Computed values

TASK on r2SCAN geometries run on cubic SrTiO3 (Pm-3m) doped with H on 4.17% of the O sites (2.1×10²¹ cm⁻³), without spin-orbit coupling, periodic arrangement of neutral dopant atoms, undoped bulk r2SCAN cell dimensions (remark: the same calculation in HSE06 missed its lab check) finished: calculated doping-induced change in the separation of the host-like conduction and valence band edges = 0.284 eV
ωB97X-D3(BJ) run on transition state of the gas-phase abstraction Sc(Me-amd)3 + OH → Sc(CH3NC(CH2)NCH3)(Me-amd)2 + H2O, doublet path; Me-amd: N,N'-dimethylacetamidinate finished: imaginary frequency magnitude = 1345 cm^-1, Σq_Hirshfeld (atoms of reactant 1) = 0.12 e, N_α − N_β on the first reactant fragment = 0.38
r2SCAN run on polar orthorhombic (Pca21) HfO2 with Sr on 6.25% of the cation sites and compensating vacancies on 3.12% of the O sites, (001) film, biaxial strain ε = +2%, one Hf30Sr2O62 quasirandom cell, lowest-lying unconstrained +P to −P path found, 32 f.u. (remark: not checked against measurements; the path passes a structure below both polar states) finished: ΔE_sw (switching barrier) = 29.5 meV per formula unit
HSE06 ΔSCF on r2SCAN+rVV10 geometries run on amorphous HfO2 with 6.7 OH per nm², Si atom (bonded to 3 Cl and Si) of intact adsorbed Si2Cl6, coverage 0.84 per nm² (remark: its lab check passed, but had no case like this; one small patch, and a learned potential made the glass; at best metastable, as a reacted form is lower) finished: E_B(Si 2p3/2) (adsorbate-free surface E_vac = 0, calibrated to one experimental line) = 106.61 eV
r2SCAN+rVV10 run on otherwise clean GaN(10-10), strained by +1.5% in its plane, reaction NH3(g) + CH3* → NH2* + CH4(g) (exchange with a surface group; the molecule's H atom bonds to the surface group's C atom, and the rest of the molecule stays on the surface) at a surface Ga atom, a neighbouring N bears H, 1.35 nm² cell (remark: not checked against measurements) finished: activation energy from the adsorbed state = 1.59 eV, ΔE‡ measured from the infinitely separated reactants = -0.05 eV, reverse barrier from the adsorbed products = 0.23 eV
r2SCAN run on B diffusion along the coincidence interface of Cu(111) with bcc Ta(110), matched at 14:10 surface cells, rotated by 10.2°, Ta strained by 3.1% and -2.7% (remark: this method missed its lab check; an idealized interface) finished: Arrhenius activation energy for diffusion along [-101], including any point-defect formation term = 1.45 eV, Arrhenius activation energy for diffusion along [1-21], including any point-defect formation term = 1.45 eV, activation energy difference relative to bulk diffusion, along the easiest direction = 0.49 eV, activation energy in the easiest direction minus the bulk value, plus the segregation energy = -1.38 eV
PBE0-D3(BJ)//ωB97X-D3(BJ) run on gas-phase dissociative electron attachment e⁻ + Ti(CH2tBu)Cl3 → TiCl3⁻ + CH2tBu (remark: not checked against measurements) finished: minimum energy thermochemically required for the reaction at 0 K = 0.05 eV
RPBE//rev-vdW-DF2 run on CH3CCH* dissociating to CH3CC* + H* on Al/Cu-terminated η2-CuAl(001) (b < c < a) (remark: not checked against measurements) finished: ΔE of reaction with adsorbates at infinite separation = 0.77 eV
r2SCAN with HSE06 band edges run on Al1 As8 Ga7 (space group F-43m), B_Al, ordered phase of the alloy, optimal growth conditions for incorporation, chemical potentials of -0.24 eV (B) and -1.25 eV (Al) relative to their elemental references (remark: not checked against measurements) finished: charge-state 0 formation energy (E_F at the VB maximum) = 1.02 eV, formation energy ΔE_f with the Fermi level at the center of the bandgap = 1.02 eV
DD-PBE0 run on O vacancy capturing one H in amorphous Ga-Sn-O (Ga:Sn = 1:1) (remark: a learned potential made the glass; not checked against measurements) finished: standard deviation over vacancy sites of the energy change per H on trapping H from H2 gas, charge 0 for the empty and +1 for the filled vacancy, Fermi level at the conduction band minimum (CBM) = 0.56 eV, standard deviation over vacancy sites of the energy change per H on trapping H from H2 gas, charge +2 for the empty and +1 for the filled vacancy, Fermi level at the conduction band minimum (CBM) = 0.66 eV
DD-RSH-CAM run on dysprosium oxide (Dy2O3) (space group Ia-3), Fe_i (remark: a lower state may be missing; less sure for a partly filled d or f shell; the host's gap may be too wide; this method missed its lab check) finished: (2+/3+) thermodynamic transition level above the valence band edge = 2.90 eV, (2+/3+) thermodynamic transition level below the conduction band edge = 3.83 eV, (+/2+) thermodynamic transition level above the valence band edge = 4.85 eV, (+/2+) thermodynamic transition level below the conduction band edge = 1.87 eV, (0/+) thermodynamic transition level above the valence band edge = 6.00 eV, (0/+) thermodynamic transition level below the conduction band edge = 0.72 eV
PBEsol run on B at the coincidence interface of Cu(111) with O-terminated α-quartz SiO2(0001), one solute atom per 0.66 nm², matched at 4:1 surface cells, rotated by 0°, SiO2 strained by 2.8% and 2.8% (remark: the same calculation in r2SCAN missed its lab check; an idealized interface, with no sites tried inside the SiO2; the fracture surfaces are metastable; the conductor would break within itself first; the bare oxygen-rich face may have a lower form) finished: Rice-Wang change in cleavage work per impurity atom (negative when embrittling), impurity left on the Cu side of the cleaved interface = 1.98 eV
HSEsol run on 4H-silicon carbide (space group P6_3mc), Be_Si-O_i associate, lowest-energy configuration for each charge state (remark: not checked against measurements) finished: relaxation volume in charge state 0 = 4.4 Å3, dE_f/dε for biaxial strain in the (001) plane, tension positive, q = 0 = -65 meV/%, minimum ∂E_form/∂ε over orientations, uniaxial tension along [100] with lateral relaxation, charge state 0 = -103 meV/%, strain derivative of the defect formation energy for uniaxial stress along [100] (tensile strain positive), charge state 0, maximum over defect orientations = 131 meV/%
PBEsol run on Ru65Ta35 (amorphous), amorphized by a melt-quench cycle (remark: a learned potential made the glass) finished: representative Ta-to-nearest-Ta distance = 2.96 Å, typical nearest-neighbour distance from Ta to Ru = 2.53 Å, representative Ru-to-nearest-Ru distance = 2.59 Å
r2SCAN run on zirconium disilicide (ZrSi2) (space group Cmcm), free-standing wire, 1.32 nm across and running along [001],, wire stoichiometry Zr10Si20, 30 atoms in the 1D unit cell finished: mean relative bond-length change Δd/d_0 on relaxing the ideal bulk-truncated structure = -1.1 %, max. NW cross-sectional width (nucleus to nucleus) = 12.5 Å
r2SCAN+rVV10 run on freestanding ZrO2 membrane with (-111) faces and 6 cation layers, derived from the monoclinic P21/c polymorph, with 2 H2O taken up on each face, doped with 1 Ti for Zr per 44 Å² cell, dopants in the second cation layer (remark: not checked against measurements; sensitive to the arrangement of H; the k-mesh can miss a band edge) finished: ionization potential (IP) at the face nearest the dopants = 6.71 eV, VBM depth below the far-side vacuum level = 6.52 eV, surface electron affinity on the side of the slab closer to the dopants = 3.26 eV, electron affinity (E_vac − E_C), far face = 3.07 eV, calculated E_g (counting any surface states) = 3.45 eV
r2SCAN run on beta-silicon nitride, Ti_Si-V_N associate, N site with Si coordination number 3 and average bond distance 1.73 Å, supercell moment 1 μB for charge 0, 0 μB for charge -1 (remark: such energies were too low in their lab check) finished: vertical PL energy, conduction band electron captured by the defect at q = 0 = 1.92 eV, vertical photoionization energy for electron emission from charge state -1 = 3.48 eV, vertical emission energy for radiative capture of a hole by the defect in charge state -1 = 1.51 eV, vertical optical ionization energy, hole to the valence band, initial charge state 0 = 3.07 eV
r2SCAN run on titanium nitride (TiN) (space group Fm-3m), In impurity, Δμ_i ≤ 0 and vacancy E_f ≥ 0 as the only bounds on the rich limits, no limits from other compounds (remark: not checked against measurements) finished: equilibrium interstitial diffusion activation energy Q in the Ti-rich limit, measured from its lowest-energy site = 11.03 eV, equilibrium interstitial diffusion activation energy Q in the N-rich limit, measured from its lowest-energy site = 13.24 eV
PBEsol run on zinc-blende-type AlN alloyed with Sr and Si at cation fractions of 12.5% and 12.5%, respectively, zero stress, one Al36Sr6Si6N48 special quasirandom structure (SQS) (remark: not checked against measurements) finished: cell length a = 4.484 Å
r2SCAN on r2SCAN+rVV10 geometries run on pristine (0001) facet of α-phase Al2O3, intact adsorbed HCHO, 0.73 nm⁻² coverage finished: vacuum-level shift upon adsorption (vs. the adsorbate-free surface) = 0.37 eV
HSE06 run on monoclinic gallium oxide, C_O-Ti_Ga associate, charge 0, spin 1/2, on the Ga site with 6 O at a mean 2.00 Å and the O site with 3 Ga at a mean 1.87 Å, about Cs symmetry, nucleus: C with 2 Ga at 1.89 Å and 1 Ti at 1.91 Å, part of the defect and with the most spin (remark: this charge is never the stable one) finished: isotropic ¹³C hyperfine coupling constant = 63.7 MHz, ¹³C anisotropic hyperfine parameter b (A∥ = a + 2b) = 57.6 MHz, N↑ − N↓ in the atom's Voronoi cell = 0.692 electrons, PAW-sphere s spin population of the atom = 0.021 electrons, spin-up minus spin-down p occupation in the atom's PAW sphere = 0.333 electrons
r2SCAN run on amorphous In2O3 (a-In2O3), In atom (bonded to 5 O; 3.70 Å from the defect) at interstitial H (charge +1; as a hydroxyl; nearest metals In at 2.4 Å, In at 2.7 Å, In at 2.8 Å, In at 2.9 Å and In at 3.7 Å) (remark: such values missed their lab check, which had only other elements; a learned potential made the glass) finished: ¹¹⁵In NMR quadrupolar coupling parameter C_Q = -123 MHz, electric field gradient asymmetry parameter = 0.88
HISS run on interstitial H near the interface of HfO2 on GaN(0001), 1.3 Å into the amorphous HfO2 from interface 1, the Ga face, (0001), of GaN against HfO2, bonded to 1 O at charge +1, bonded to 2 Hf at charge -1, Fermi level at the VBM of GaN, against H2 molecules (remark: one site in one model; not checked against measurements) finished: defect formation energy E_f for q = +1 = -3.39 eV
HSE06 on r2SCAN geometries run on amorphous indium gallium zinc oxide with an atomic ratio of In:Ga:Zn = 1:3:6, Zn atom (bonded to 4 O; 2.86 Å from the defect) at an O vacancy (charge 0; the missing O was bonded to 4 Zn; nearest metals Zn at 1.6 Å, Zn at 1.8 Å, Zn at 1.8 Å, Zn at 2.9 Å and Zn at 3.1 Å) (remark: such values missed their lab check; a learned potential made the glass) finished: electric quadrupole interaction constant C_Q(⁶⁷Zn) = 30.6 MHz
optB88-vdW//rev-vdW-DF2 run on CH3CH2O adsorbed on Ru(0001) with a precoverage of 2.0 CH2CHCHCH2 nm⁻², slab cell with a surface area of 1.02 nm² (remark: the same calculation in rev-vdW-DF2 missed its lab check on clean surfaces) finished: formation energy relative to CH4(g), H2O(g) and H2(g) = 0.73 eV, adsorption energy difference from the bare surface (positive if weaker) = 0.11 eV
rev-vdW-DF2 run on N(CH3)3 on the (101) face of Al/Cu-terminated θ-CuAl2 (remark: this method missed its lab check on binding energies) finished: ΔG_ads (harmonic approximation, 200 °C, 10 Pa) = 0.23 eV, ΔG_ads (harmonic approximation, 300 °C, 10 Pa) = 0.47 eV, ΔG_ads (harmonic approximation, 400 °C, 10 Pa) = 0.71 eV
PBEsol run on 2-atom Co cluster on CH3-terminated Si(111), with one CH3 per top-layer Si atom, minimum-energy configuration found, non-reacted with the surface (remark: the same calculation in r2SCAN+rVV10 missed its lab check; may include a change of the surface itself; an atom lies within the surface; the lowest form lies wholly beneath the top layer; includes the cost of raising sunken adatoms to the surface; a much lower form may have been missed; the flat form isn't level) finished: cluster binding energy per atom vs. separated adatoms on the surface (positive = bound) = 0.23 eV, ΔE for detaching one adatom to infinite separation on the surface = 0.46 eV
optB86b-vdW run on a bilayer of MoSiGeN4 (N-Si-N-Mo-N-Ge-N from the bottom) on WSi2N4 in AbBcBbA CbBaBbC stacking, sites lettered from the bottom, anions in capitals, strained to a common lattice (remark: not checked against measurements) finished: valence-band maximum (VBM) vs. vacuum above the slab = -5.802 eV, E_CBM − E_vac (top side) = -4.475 eV
PBEsol on r2SCAN geometries run on added Au atom in a-InGaZnO4, net charge +1, Fermi energy at midgap, cell average over ground-state sites (remark: not checked against measurements; a learned potential made the glass) finished: E_sol (ref. bulk Au) = 0.31 eV, solution energy relative to a free Au atom = -3.42 eV
r2SCAN on rescaled RPBE geometries run on nickel (Ni) (space group Fm-3m), P–vacancy complex, ferromagnetic state (remark: not checked against measurements; this functional tends to overestimate metals' moments) finished: log10 of the vacancy-to-host-atom ratio at which half of the phosphorus is trapped at 100 °C = -55.7, log10 of the vacancy-to-host-atom ratio at which half of the phosphorus is trapped at 400 °C = -31.4, log10 of the vacancy-to-host-atom ratio at which half of the phosphorus is trapped at 800 °C = -20.2
binary-encounter-Bethe (BEB) theory on G0W0 levels//ωB97X-D3(BJ) run on gaseous S(OH), name: hydroxosulfur (remark: not checked against measurements) finished: σ_ion (total, electron impact, 10 eV) = 0.0297 Å², σ_ion (total, electron impact, 12 eV) = 0.436 Å², σ_ion (total, electron impact, 15 eV) = 1.07 Å², σ_ion (total, electron impact, 20 eV) = 2.25 Å², σ_ion (total, electron impact, 30 eV) = 3.95 Å², σ_ion (total, electron impact, 50 eV) = 5.34 Å²
LAK ΔSCF on r2SCAN geometries run on amorphous InGaZnO4 (a-InGaZnO4), Zn atom (neighbours O at 1.94 and 2.01 Å; H at 1.61 Å; nearest metal Ga at 2.76 Å; 1.61 Å from the defect) at an O vacancy with one H 2.2 Å away (charge -1; as H on metal; the missing O was bonded to 1 Ga and 2 Zn; the metals nearest to the vacant site are Zn at 1.6 Å, Ga at 1.7 Å, Zn at 1.7 Å, Zn at 2.7 Å and Zn at 3.3 Å) (remark: not checked against measurements; a learned potential made the glass; it may ionize in a larger cell; metals trap two of the electrons, and in HSE06 such forms are almost never as stable as charge +1; without the cell's charged background, about 0.2 eV higher per unit of positive charge) finished: E_B(Zn 2p) − ⟨E_B(Zn 2p, defect-free film)⟩ = -0.10 eV